Simulation summary

GeSiO4 [P-421m], (100) surface, 8.6 Å film
functional: PBEsol
ionization energy: 8.40 eV

Pt₈Ge₃Si₅ [Pm, No. 6], neutral interstitial N atom, 32-atom cell
functional: PBE
density of states within about 0.4 eV of the Fermi level: 0.272 states/eV per atom

AgCuSn [I4/mmm, No. 139], (100) surface, 8.2 Å film
functional: PET-OMat-S (machine-learned potential)
surface energy: 0.71 J/m²

Hf3AlN [Cmcm]
functional: PBEsol
density of states within about 0.2 eV of the Fermi level: 0.485 states/eV per atom